- FrAsH [C2/m], (0 1 0) facet, film thickness 8.6 Å: HSEsol (remark: doubtful: it includes the strain energy of another functional's geometry) surface energy per unit area 0.37 J/m2
- Ti8In [I4/mmm], (1 0 0) facet, film thickness 13.3 Å: HSE electronic DOS in a window of about ±0.2 eV centered on the Fermi energy 0.819 states/eV per atom
- CrGeO4 [I4_1md], (1 1 0) facet, film thickness 6.6 Å: HSE (remark: doubtful: the run may have ended in a false, metastable or unconverged electronic or spin state) E_vac − E_F 7.76 eV
- Ge2As2Te5 [P-3m1]: PBEsol0 calculated maximum bandgap in the neighbourhood of the Fermi energy 1.161 eV, calculated HOMO-LUMO energy gap ΔE_HL 1.161 eV
- Mg2RhIn3 [Pmma], neutral N interstitial defect, pure-element reservoirs, 24-atom supercell: r2SCAN+D3(BJ)-ATM defect formation energy 1.29 eV
- epsilon-InSe [P-6m2], Ir-for-In substitution (site 2 of 2), 1 out of 16: r2SCAN+D3(BJ) unit cell dimension a 4.022 Å, c-axis lattice parameter 16.60 Å, average distance from the dopant site to its 4 nearest neighbors 2.434 Å, lattice volume change on a per-atom basis -1.691 %
- Al2Te3 [Cc]: SevenNet-l3i5 (machine-learned potential) volume 33.1 Å³ per atom
- Ba3In2Ge2 [Immm], (1 0 0) facet, film thickness 11.2 Å: r²SCAN E_vac − E_F 3.15 eV
- MgRuRhSi [F-43m], Ge-for-Si substitution, 1 out of 8: r2SCAN-L electronic DOS in a window of about ±0.4 eV centered on the Fermi energy 0.361 states/eV per atom
- BaAs3 [C2/m]: mBEEF formation enthalpy -0.77 eV/atom
- AgTl2CrCl6 [C2/m], (0 1 0) facet, film thickness 13.8 Å: HISS calculated band gap 3.40 eV
- Cu5Ge [C2/m]: WC electronic DOS in a window of about ±0.2 eV centered on the Fermi energy 0.303 states/eV per atom
- GdMnSb2O8 [P2]: PBEsol+DMFT (remark: 4f levels left out) calculated band gap 1.53 eV
- B3P2As [P3m1]: HSE calculated min. direct gap 3.530 eV
- Co3Cu [P3m1], Zn-for-Cu substitution (site 3 of 3), Zn doping level: 11.1%: GGA-PBEsol unit cell dimension a 2.465 Å, c-axis lattice parameter 24.28 Å, average distance from the dopant site to its 12 nearest neighbors 2.507 Å, lattice volume change on a per-atom basis 0.421 %
- Hf3Ru4Al [R-3m], neutral Ru vacancy (8-fold site), 32-atom host supercell: HSE electronic DOS in a window of about ±0.4 eV centered on the Fermi energy 0.290 states/eV per atom
- rock-salt ScSe [Fm-3m], B-for-Se substitution, 1 out of 16: LDA (remark: doubtful: it includes the strain energy of another functional's geometry) substitutional energy 1.79 eV
- CrAlSe3 [Cmc21]: SevenNet-0 (machine-learned potential) (remark: doubtful: it includes the strain energy of another functional's geometry) formation enthalpy -0.70 eV/atom
- ZrSn4S10, Cl substituting for S (site 2 of 5) in a sheet, 1 in 20: HSE (remark: doubtful) E_vac − E_F 5.28 eV
- Sr2Ir2InSi [P4mm], Ba-for-Sr substitution (9-fold site), 1 out of 8: LDA (remark: doubtful: it includes the strain energy of another functional's geometry) substitutional energy 0.26 eV
- In2AlNAs2 [I-4m2]: MACE-MPA-0 (machine-learned potential) bulk elastic modulus 78 GPa
- La2Au6Al [P-3m1], (11-20) facet, film thickness 12.5 Å: HSE12 E_vac − E_F 4.19 eV
- BaMg2Au [Cmcm], (0 0 1) facet, film thickness 8.4 Å: r2SCAN+SOC electronic DOS in a window of about ±0.2 eV centered on the Fermi energy 0.577 states/eV per atom
- Zr2Ta2MoC5 [C2/m], neutral interstitial C, pure-element reservoirs, 30-atom supercell: GGA-PBEsol defect formation energy 3.21 eV
- La5Zn4Al [P4/mmm]: r2SCAN+SOC volume 26.7 Å³ per atom
- MgSnO2 [Ama2]: HSE formation enthalpy -1.78 eV/atom
- ThHg3 [P6_3/mmc], Au-for-Hg substitution, 1 out of 18: r2SCAN+SOC electronic DOS in a window of about ±0.4 eV centered on the Fermi energy 0.573 states/eV per atom
- CsSnSb [P6_3mc], (11-20) facet, film thickness 6.7 Å: HSE calculated min. direct gap 1.131 eV
- Ca4ZnCu5Al2 [Amm2]: PET-MAD-S 1.6 (machine-learned potential) bulk elastic modulus 58 GPa
- beta-RbCrCl3 [C2/m], (100) surface, 12.0 Å film: AM05 (remark: not the ground state) conduction band minimum below the vacuum level 3.03 eV
- Ga4B2N4AsP [Cm]: LDA (remark: doubtful: it includes the strain energy of another functional's geometry) formation enthalpy -0.67 eV/atom
- CrFeCo2 [I-4m2]: MEAM (force field) C44 74.63 GPa, Voigt-Reuss-Hill Poisson ratio ν_VRH 0.366, isotropic aggregate V_P 5.818 km s⁻¹, polycrystalline shear wave velocity 2.678 km s⁻¹, θ_D^el 399.1 K